Simulation summary

| Crystal | System | Theory | Remark | Result |
|---|---|---|---|---|
| a-SiO2 (4.1 OH/nm²) | C atom (in a molecule with no bond to the surface; bonded to 3 H and Hf) of intact adsorbed Hf(MeCp)2Me(OMe), adsorbate coverage of 0.69 per nm² | r2SCAN ΔSCF on r2SCAN+rVV10 geometries | not checked against measurements; one small patch, and a learned potential made the glass; the surface is metastable, as it has a lower form | core-level C 1s binding-energy shift (relative to C bonded to 3 H and Hf in gaseous Hf(MeCp)2Me(OMe)) 0.37 eV; initial-state part of the C 1s shift (relative to C bonded to 3 H and Hf in gaseous Hf(MeCp)2Me(OMe)) 0.95 eV; final-state (screening) part of the C 1s shift (relative to C bonded to 3 H and Hf in gaseous Hf(MeCp)2Me(OMe)) -0.58 eV |
| Ru(0001)-(2×2) with 0.25 ML of O in hcp sites | C atom (bonded to 2 H and 2 C; one of 2 alike) of intact adsorbed 3-hexyne, adsorbate coverage of 0.99 per nm² | RPBE ΔSCF on r2SCAN+rVV10 geometries | not checked against measurements | core-level C 1s binding-energy shift (relative to C bonded to 2 H and 2 C in gaseous hexyne, after adding the adsorbate-free surface's work function) -1.51 eV |